Q: What does HSE06 on r2SCAN geometries give for In2O3 (Ia-3) with I on 2.08% of the O sites (9.5×10²⁰ cm⁻³) (periodic array of neutral dopants, at the undoped r2SCAN lattice, no spin-orbit coupling) (remark: this method missed its lab check)?
A: The EF relative to the VB edge is 3.770 eV, the doping-induced increase in optical bandgap is 1.195 eV, the optical m* for n-type carriers is 0.372 m_e and the unscreened free-carrier plasma energy is 1.88 eV.